First-principles data

When LaCeOs₂P₂O₂ (space group P4mm) is calculated with r2SCAN meta-GGA, the quadrupole coupling size (O) is 0.524 MHz and the highest NQR line (O) is 0.157 MHz.

When Pd3Pt2 (space group I4/mmm) is calculated with r2SCAN meta-GGA, the magnetic moment is 0.39 μB per atom.

When CrPd₉Sb₂ (space group P4/mmm) is calculated with r2SCAN meta-GGA, the mean Bader charge (Cr) is 0.97 e, the mean Bader charge (Pd) is -0.26 e and the mean Bader charge (Sb) is 0.67 e.

We ran r2SCAN meta-GGA on InS (space group R-3m) and found that its field gradient Vzz (S) is -0.54 ×10²¹ V/m², its field gradient's asymmetry (S) is 0.00, its quadrupole coupling size (S) is 0.911 MHz and its highest NQR line (S) is 0.455 MHz.